trigonal KAgRhF₆ (P312, trigonal) by HSE06 => calculated minimum direct band gap 1.43 eV
TeSe2 (R-3m) by HSE06 => calculated minimum direct band gap 0.90 eV, calculated electronic band gap E_g with SOC included 0.32 eV, calculated min. direct gap (incl. SOC) 0.73 eV
Na2Mo2O5(SeO3)2 (C2/c) by r2SCAN => calculated minimum direct band gap 2.95 eV
triclinic Eu₂B₅O₉(OH)·H₂O (P1, triclinic) by HSE06 => calculated minimum direct band gap 3.09 eV